{"compound": "an extra Co atom in phosphosilicate glass with one P to eight Si", "system": "charge -1, Fermi level at mid-gap, mean over cells' lowest sites", "method": "HSE06 on r2SCAN geometries", "remark": "not checked against measurements; the glass is a bond-switching model", "solution energy relative to a free Co atom [eV]": 0.27}
{"compound": "SH-treated Ga dangling bond (N3 back-bonded) near the SiO2/GaN interface on the polar faces", "system": "interface 1 (SiO2 on Ga-polar GaN(0001)), 0.6 Å into the GaN", "method": "HISS", "remark": "one site in one model; the site was built around H, so may be tight; a lower structure may be missing; the passivant also bonds to other atoms; a nearby site is lower; a lower state of another sort isn't counted; its depth differs with its charge; not checked against measurements", "passivation reaction energy (negative if exothermic) exchanging atoms with orthorhombic S8 and H2 molecules (Fermi level at mid-gap of GaN) [eV]": -0.34, "defect passivation reaction energy from H2S evolving 1/2 H2, exothermic negative, EF at midgap of GaN [eV]": 0.15}
{"compound": "reaction Ru(Cp)* → Ru(cyclo[CCHCHCHCH])* + H* on Ru(0001)", "method": "harmonic transition-state theory on rev-vdW-DF2", "remark": "this method missed its lab check on barriers; an adsorbate's ring lies on the surface, and has nearly left its metal", "base-10 logarithm of the per-site reverse rate constant in s⁻¹ at 300 °C and unit coverages": 3.1}
{"compound": "hydroxylated monoclinic HfO2(-111) slab carrying 2.3 terminal OH groups, 2.3 bridging OH groups and 2.3 H2O molecules per square nanometer of surface", "system": "surface O atom (bonded to Hf, and to Si of the adsorbate; accepting an H bond from O; 0.3 Å below the adsorbate-free surface's top heavy atom) beside the adsorbed product of the step O-H* + SiH2(NEt2)2 → O-SiH2(NEt2)* + HNEt2, areal coverage of 0.76 per square nanometer", "method": "HSE06 ΔSCF on r2SCAN+rVV10 geometries", "remark": "its lab check passed, but had no case like this; the product may have lower forms", "binding energy Eb of the oxygen 1s level with respect to the vacuum level of the surface without adsorbates (calibrated to one measured line) [eV]": 535.51, "oxygen 1s core-electron binding energy shift (ΔCEBE) from the same level in the substrate [eV]": 0.78}
{"compound": "Sc–N bond cleavage in ScCl2(H2O)-NHSc(OH)2(H2O) (a cluster model of ScN) by HF2⁻ in aqueous solution", "system": "3 additional explicit water molecules, 1 M etchant, pathway in which the metal first binds the incoming group", "method": "r2SCAN-D4/SMD//B3LYP-D4", "remark": "this method missed its lab check; includes the metal's uptake of water; the metal may hold too few waters; forms with a further bridge, which can be much lower, were left out", "G(reactant complex) − G(separated reactants) at 25 °C [kJ mol⁻¹]": -99.9, "G(TS1) − G(separated reactants) for Sc–F formation at 25 °C [kJ mol⁻¹]": -65.3, "Gibbs energy change at 25 °C from the separated reactants to the first intermediate (bond uncleaved, metal bearing a new group other than water) [kJ mol⁻¹]": -137.3, "relative free energy of TS2 at 25 °C (Sc-F bond formation, separated reactants taken as zero) [kJ mol⁻¹]": -99.3, "free energy of intermediate 2, with the bond unbroken and a new non-aqua ligand on the metal centre, relative to the isolated reactants at 25 °C [kJ mol⁻¹]": -159.5, "product-complex free energy at 25 °C, referenced to the free reactants [kJ mol⁻¹]": -228.0}
{"compound": "clean (-111) face of ZrO2 in the monoclinic phase", "system": "surface Zr atom (bonded to 5 O, and to Cl of the adsorbate; 0.8 Å below the adsorbate-free surface's top heavy atom) beside the adsorbed product of the step TiCl3* → TiCl2* + Cl* (earlier: TiCl4 dissociates at its bond to Cl), areal coverage of 0.75 per square nanometer", "method": "PBEsol ΔSCF on r2SCAN+rVV10 geometries", "remark": "its lab check passed, but had no case like this; the product may have lower forms; less sure for a transition metal in a compound", "zirconium 3d5/2 core-electron binding energy shift (ΔCEBE) from the same level in the substrate [eV]": 0.02}
{"compound": "H-covered GaN(000-1)", "system": "reaction AlCH3(g) + H* → AlH(CH3)* (insertion in a surface bond) at a surface N atom, H on three top atoms in four, 1.05 nm² cell", "method": "RPBE//r2SCAN+rVV10", "remark": "not checked against measurements", "adsorption energy prior to reaction, negative for binding [eV]": -0.92, "energy of reaction, from isolated reactants to product [eV]": -2.10}
{"compound": "amorphous ternary oxide containing gallium and zinc in a mole ratio of 1 to 2", "system": "Zn atom (bonded to 3 O; to 4 O without the defect; 2.47 Å from the defect) at an O vacancy holding one H (charge +1; as H on metal; the missing O was bonded to 1 Ga and 3 Zn; nearest metals Zn at 1.7 Å, Zn at 2.3 Å, Zn at 2.5 Å, Zn at 2.6 Å and Ga at 3.3 Å)", "method": "HSE06 on r2SCAN geometries", "remark": "such values missed their lab check; a learned potential made the glass; includes a lasting rearrangement of the glass", "⁶⁷Zn C_Q [MHz]": 48.9}
{"compound": "α-cristobalite SiO2(101) with 4.9 single silanols per nm²", "system": "C atom (in C4H11NSi; bonded to 3 H and N) of the adsorbed product of the step O-SiMe2(NMe2)* + H → O-SiMe2(NMeCH2)* + H2 (earlier: SiMe2(NMe2)2 binds at O-H and loses NMe2 as HNMe2), coverage 0.61 per nm²", "method": "r2SCAN ΔSCF on r2SCAN+rVV10 geometries", "remark": "not checked against measurements; the product may have lower forms", "C 1s binding energy shift relative to C bonded to 3 H and one N in gas-phase SiMe2(NMe2)2 [eV]": 0.21}
{"compound": "a CuInP2S6-type monolayer of AgGaP2Se6", "system": "relaxed from a polar start", "method": "r2SCAN+rVV10", "remark": "not checked against measurements; it has no polar well", "shortest silver–selenium distance for 6-coordinate silver [Å]": 2.85, "max d(Ag-Se) for CN(Ag) = 6 [Å]": 2.86, "Ga-Se distance for Ga with 6 neighbors [Å]": 2.62}
{"compound": "gas-phase ligand exchange MoCp2Cl2 + Al(CH3)3 → Mo(CH3)Cp2Cl + Al(CH3)2Cl", "method": "PBE0-D3(BJ)//ωB97X-D3(BJ)", "remark": "not checked against measurements", "ΔH of reaction at 298 K [kJ mol⁻¹]": -49.3}
{"compound": "amorphous In-Ga-Zn oxide (In:Ga:Zn = 3:2:1)", "system": "O atom (bonded to 3 In and 1 Ga at 2.07 to 2.23 Å), defect-free, quenched sample 8", "method": "LAK on r2SCAN geometries", "remark": "such values missed their lab check; a learned potential made the glass; the sign means little, as η is near 1", "NQCC C_Q for ¹⁷O [MHz]": 1.99}
{"compound": "Hf (hafnium)", "space_group": "P63/mmc", "system": "La diffusing by the vacancy mechanism, substitutional on the Hf site, paired with V_Hf", "method": "r2SCAN", "La magnetic moment in the lowest-energy configuration [μ_B]": 0, "relaxation volume in the lowest-energy state [Å^3]": 0.6, "closest La-Hf contact in the lowest-energy structure [Å]": 3.03}
{"compound": "germanium dangling bond with two Si back-bonds and one Ge back-bond near the SiO2/Si0.25Ge0.75(001) interface, Si0.25Ge0.75 relaxed", "system": "0.9 Å into the Si0.25Ge0.75 from interface 1, total charge 0, reaction: Ge• + H2O → Ge-OH + H", "method": "r2SCAN+rVV10", "remark": "one path at one site in one model; the released atom ends up bonded, not free; not checked against measurements", "EIS − E(DB⁰) − E(H2O, gas) [eV]": -0.39, "transition-state energy relative to the isolated neutral dangling bond and gas-phase H2O [eV]": 0.59}
{"compound": "otherwise H-covered Si(110)", "system": "band of the Si-H stretch of SiH bonded to Ge and two Si (one mode per cell) beside the reacting site before the step Si2H6(g) → Si2H5* + H* (at two bonded surface atoms (bare Ge and bare Ge)), 1.3 nm² cell", "method": "r2SCAN+rVV10", "remark": "not checked against measurements", "per-cell infrared absorption intensity for light polarized normal to the surface [km/mol]": 10}
{"compound": "the gas-phase dissociative electron attachment e⁻ + SbCl2(NEt2) → SbCl2⁻ + NEt2", "method": "B2GP-PLYP-D3(BJ)//ωB97X-D3(BJ)", "remark": "not checked against measurements; a ground state's spin is unsure", "thermochemical threshold at 0 K [eV]": 0.62}
{"compound": "(0001)-oriented α-Al2O3 with a hydroxylated surface (15.3 bridging OH sites/nm²)", "system": "ordered monolayer of the aminosilane C15H35NOSi (O-H* + R-SiMe2(NMe2) → O-SiMe2R* + HNMe2, R = 11-hydroxyundecyl), packing density 2.56 molecules/nm², 2 per supercell", "method": "BEEF-vdW on rev-vdW-DF2 geometries", "remark": "this kind of calculation missed its lab check; such changes were mostly too negative", "vacuum level shift ΔE_vac on coating, excluding band bending [eV]": -0.35}
{"compound": "cubic Sc2O3", "space_group": "Ia-3", "system": "F on O's site next to N on O's site, charge 0, C1 symmetry, local vibrational mode: the only one, mainly a stretch of Sc-N", "method": "r2SCAN", "remark": "may lie within the host's longitudinal optical band", "kinetic energy distribution (KED) fraction for the N atom in the defect": 0.57, "fraction of the mode's kinetic energy on a Sc atom 2.03 Å from the defect's N atom": 0.04, "vibration angle of the defect's N atom from a ⟨111⟩ direction [°]": 9}
{"compound": "initially unpassivated 4H-SiC(11-20) with 14.9 nm⁻² adsorbed Br", "system": "surface area of 1.07 nm² per cell", "method": "r2SCAN+rVV10", "remark": "a rebuilt layer, which a real surface needn't reach", "avg. Bader partial charge prior to modification, surface Si binding 1 added Br [e]": 2.82, "mean atoms-in-molecules (AIM) Bader charge after the modification for surface Si having 1 added Br in its coordination shell [e]": 2.80, "pre-modification average Si–C back-bond distance (bonds that remain unbroken) at surface Si sites that bind 1 added Br [Å]": 1.845, "mean Si–C back-bond length after modification, intact back bonds of surface Si bonded to 1 added Br [Å]": 1.838}
{"compound": "As dangling bond (back-bonds to one As, one Ga and one In) near Al2O3 on In0.5Ga0.5As(001) with an As-terminated surface", "system": "1.4 Å into the In0.5Ga0.5As from interface 2, the lower As-terminated (001) face of In0.5Ga0.5As against Al2O3, total charge 0, reaction: As• + HF → As-F + H", "method": "RPBE", "remark": "one path at one site in one model; not checked against measurements", "reaction energy referenced to isolated reactants, with the products fully separated [eV]": 2.25}
{"compound": "gas-phase dissociation In(NH2)(NHtBu)2⁻ → In(NH2)(NHtBu) + NHtBu⁻", "method": "ωB97M-V//ωB97X-D3(BJ)", "remark": "not checked against measurements", "energy change on dissociation at 0 K [eV]": 2.73}
{"compound": "adsorbate-free Ta (110) facet", "system": "O atom (in C5MoO5; bonded to C; one of 2 alike) of the adsorbed product of the step Mo(CO)6 → Mo(CO)5* + CO*, areal coverage of 0.81 per square nanometer", "method": "PBEsol ΔSCF on r2SCAN+rVV10 geometries", "remark": "not checked against measurements; the product may have lower forms; a charge-transfer final state, so the main line may lie higher", "O 1s XPS chemical shift (work function of the adsorbate-free surface added) from O bound to C in gas-phase molybdenum hexacarbonyl [eV]": -2.59}
{"compound": "SiBr* → Br* + Si* on the Si-terminated (110) surface of Mo5Si3", "method": "RPBE//rev-vdW-DF2", "transition-state energy relative to the adsorbed reactant [eV]": 1.00}
{"compound": "amorphous ternary oxide containing indium and zinc in a mole ratio of 1 to 3", "system": "In atom (bonded to 5 O; 3.58 Å from the defect) at an O vacancy with one H 3.9 Å away (charge -1; as H on metal; the missing O was bonded to 1 In and 3 Zn; the metals nearest to the vacant site are Zn at 1.5 Å, Zn at 1.7 Å, Zn at 1.8 Å, Zn at 2.6 Å and Zn at 2.9 Å)", "method": "LAK on r2SCAN geometries", "remark": "such values missed their lab check, which had only other elements; a learned potential made the glass; metals trap two of the electrons, and in HSE06 such forms are almost never as stable as charge +1", "¹¹⁵In quadrupolar coupling constant C_Q [MHz]": -115}